Formula  Space group  Case  Functional  Remark  Result
slab model of the antipolar orthorhombic Pbca HfO$_2$ (011) surface (free-standing, 5 cation layers)  -  indices defined for lattice constants 10.0, 5.2, 5.0 Å, nothing adsorbed  r2SCAN+rVV10  this method missed its lab check; it may have no barrier to the lower form; only metastable  deviation of the cation interplanar spacing d_1,2 from its bulk value (planes indexed from the surface, averaged over the two film surfaces) -5.1 %; deviation of the cation interplanar spacing d_2,3 from its bulk value (planes indexed from the surface, averaged over the two film surfaces) -0.5 %
low quartz (SiO$_2$)  -  nitrogen substituting for oxygen paired with nitrogen substituting for oxygen, charge +1, spin 1/2, about C1 symmetry, nucleus: Si with 3 O at 1.59 to 1.62 Å and 1 N at 1.87 Å, 1.87 Å from the atom with the most spin  DD-PBE0 on HSE06 geometries  -  net spin within the atom's Voronoi cell 0.006 electrons
TMG on clean Pt(111)  -  coverage 0.94 per nm², reacted: split into GaCH3 (on Pt) and 2 × CH3 (on Pt), 2 Ga-C bonds opened  rev-vdW-DF2  the same calculation in r2SCAN+rVV10 missed its lab check  adsorption energy of the reacted state relative to the gas-phase molecule (negative if exothermic) -3.40 eV
gas-phase dissociative electron attachment e⁻ + ZrMe4 → ZrMe3 + CH3⁻  -  -  PBE0-D3(BJ)//ωB97X-D3(BJ)  not checked against measurements  thermodynamic energy threshold E$_{thr}$ at 0 K 3.19 eV
the 180° domain wall on (010) in polar orthorhombic (Pca21) Hf0.857La0.071Ta0.071O2  -  with the tetragonal pattern reversed and the polar layers in register, which is locally Pbca, one random arrangement of 168 sites  r2SCAN+rVV10  -  l$_{av}$(Hf), domain interior 2.151 Å; l$_{av}$(La), domain interior 2.422 Å; l$_{av}$(Ta), domain interior 2.074 Å; mean Hf bond length at the domain wall 2.149 Å
ligand redistribution Ga(CH$_3$)$_3$(g) + Si$_2$H$_6$(g) → GaH(CH$_3$)$_2$(g) + CH$_3$SiH$_2$SiH$_3$(g)  -  -  ωB97M-V//ωB97X-D3(BJ)  not checked against measurements  activation enthalpy at 298 K relative to the separated reactants on the singlet surface 110.2 kJ mol⁻¹
reaction TaCl5(g) + 13/2 Si2Cl6(g) → TaSi2(s) + 11 SiCl4(g)  -  -  ωB97M-V with measured sublimation enthalpies and rev-vdW-DF2's formation energy of the solid  this method missed its lab check  ΔH$_r$ at 298 K -3.35 eV
clean iridium (111) surface  -  reaction NMe2* → NMe* + CH3* (ligand's decomposition on a metal; following HNMe2 → NMe2* + H), surface cell area 1.02 nm²  r2SCAN+rVV10  -  q$_{Bader}$ of the reacting C atom at the TS -0.13 e; q$_{Bader}$ of the reacting N atom at the TS -0.83 e
an isolated pair of neutral Ne and Ba atoms  -  lowest electronic state found, head-on collision, by centre-of-mass energy  scalar-relativistic PBE0  not checked against measurements  closest-approach distance at 1 eV 2.224 Å; closest-approach distance at 3 eV 1.927 Å; closest-approach distance at 10 eV 1.602 Å; closest-approach distance at 30 eV 1.289 Å; closest-approach distance at 100 eV 0.983 Å; closest-approach distance at 300 eV 0.751 Å
adsorbed I2 on Al-terminated Al$_3$Ta(110)  -  -  RPBE//rev-vdW-DF2  the same calculation in rev-vdW-DF2 missed its lab check on binding energies; some starts fell apart, so it may be short-lived  free energy of adsorption with harmonic vibrational contributions at 200 °C and 10 Pa 0.12 eV; free energy of adsorption with harmonic vibrational contributions at 300 °C and 10 Pa 0.35 eV; free energy of adsorption with harmonic vibrational contributions at 400 °C and 10 Pa 0.58 eV
surface-fluorinated α-Al$_2$O$_3$(0001), 10.2 F nm⁻²  -  reaction Al* + 3 F* + 3 HI(g) → Al vacancy + AlI3(g) + 3 HF(g) at a top Al atom (originally bonded to 3 F and 3 O), after surface restructuring, in a cell of 1.37 nm²  ωB97M-V//r2SCAN+rVV10  r2SCAN+rVV10 missed its lab check on which materials etch; the starting site has a lower form; the surface has many rebuilt forms, and lower ones may exist  total reaction energy per atom removed 5.55 eV
beta-Si3N4  P63/m  Pd on Si's site, net spin 2 μB at charge 0 and 3 μB at charge -1  DFT-HSE06  the spin is unsure; a lower electronic state was found; such values missed their lab check  full width at half maximum of the emission band at 0 K for electron capture at charge 0 0.52 eV; emission FWHM at 0 K for hole capture in charge state -1 0.45 eV